First-principles data

We ran ωB97M-V/C-PCM//B3LYP-D4 on the oxidation of the Ge–H bond in the SiGe cluster model Ge(SiH3)(OH)2–H by H2O2 in aqueous solution (reactants plus 3 explicit H2O, etchant conc. 1 M, multistep oxidative route) (remark: this method missed its lab check; ωB97M-V's barriers for Ge and SiGe are far above those from measured etch rates) and found that its maximum Gibbs energy rise from the reactants or any minimum to a later transition state at 25 °C is 147.3 kJ mol⁻¹ and its log₁₀(k_TST/s⁻¹) per bond (25 °C, [etchant] = 1 M) is -13.0.
We ran r²SCAN+rVV10 on rev-vdW-DF2 geometries on an ordered monolayer of the thiol C12H10S (R-SH → RS* + H*, R = biphenyl-4-yl, H* on a surface anion) on bare (10-10) surface of AlN (4.32 molecules/nm², 2 per cell) (remark: this kind of calculation missed its lab check; such changes were mostly too negative) and found that its ΔWF upon coating (vacuum-level offset, band bending not included) is -0.62 eV.
We ran harmonic transition-state theory on r²SCAN+rVV10//rev-vdW-DF2 on the reaction Ni(tmeda)Cl2* → Ni(CH3N(CH3)CH2CHN(CH3)CH3)Cl2* + H* on Al/Ni-terminated NiAl(110) precovered with 7.3 CH3 per nm² (1.64 nm² cell, tmeda: tetramethylethylenediamine) (remark: the same calculation in rev-vdW-DF2 missed its lab check on clean surfaces' barriers; may be too fast, as any rise to the separated fragments isn't counted; may be bound too weakly, as this method favours another spin) and found that its log10(kf/s⁻¹) at 200 °C is -18.9, its log10(kf/s⁻¹) at 300 °C is -13.2, its log10(kf/s⁻¹) at 400 °C is -9.2 and its log10 of the reactive uptake coefficient at 300 °C, excluding site blocking by the layer is -22.1.
When the aqueous-phase TS2 for H3O⁺ acid hydrolysis of the Al-Sb bond in the AlSb model cluster Al(OH)2(H2O)-SbH2 (3 further explicit waters, etchant at 1 mol/L, hydrolysis; at this point: H transfer) is calculated with ωB97M-V/SMD//B3LYP-D4, the IAO-derived partial atomic charge on the Sb being displaced is -0.14 e.
When the (Va_In–W_In) defect complex in InGaZnO4 (space group P2/m) (Ga and Zn ordered in rows, charge +1, spin 1/2, on the In site with 6 O at a mean 2.19 Å and the In site with 6 O at a mean 2.19 Å, about C1 symmetry, nucleus: In with 6 O at 2.07 to 2.47 Å, 4.05 Å from the atom with the most spin) is calculated with HSE06 (remark: the isotropic part lacks core polarization), the ¹¹⁵In isotropic hyperfine constant is -4.03 MHz and the anisotropic ¹¹⁵In hyperfine interaction constant b (A∥ = a + 2b) is 0.22 MHz.
We ran PBEsol on HSE06 geometries on the (H_i–O_P) defect complex in ZB InP (charge +1, spin 1/2, about C3v symmetry, nucleus: In with 1 O at 2.39 Å, 3 P at 2.52 to 2.55 Å and 1 H at 2.70 Å, 2.7 Å from the atom with the most spin, mean of 3 alike) (remark: this charge is never the stable one; the isotropic part lacks core polarization) and found that its ¹¹⁵In isotropic hyperfine constant is 61.8 MHz and its anisotropic ¹¹⁵In hyperfine interaction constant b (A∥ = a + 2b) is 12.8 MHz.
When Sr_Ga in ordered Ga0.75Al0.25P (space group P-43m) (ordered alloy, elemental reference states for all atomic chemical potentials) is calculated with rev-vdW-DF2 with HSE06 band edges (remark: not converged with the cell's size; not checked against measurements), the formation energy with the Fermi level at midgap is 1.44 eV and the stable charge state q at midgap EF is -1 e.
When the Ga-O hydrolysis step in acidic wet etching of Ga2O3 (modeled by the Ga(OH)2(H2O)-OGa(OH)2(H2O) cluster) with aqueous H3O⁺ (extra explicit H2O: 3, etchant: 1 mol/L, reaction type: hydrolysis) is calculated with r²SCAN-D4/SMD//B3LYP-D4 (remark: this method missed its lab check; includes the metal's uptake of water; the metal may hold too few waters; forms with a further bridge, which can be much lower, were left out), the relative Gibbs energy of the pre-reactive complex (25 °C, separated reactants as zero) is -28.7 kJ mol⁻¹, the activation free energy ΔG‡ for breaking the Ga-O bond at 25 °C (referenced to infinitely separated reactants) is 5.5 kJ mol⁻¹ and the Gibbs free energy of the product complex relative to the separated reactants at 25 °C is -14.0 kJ mol⁻¹.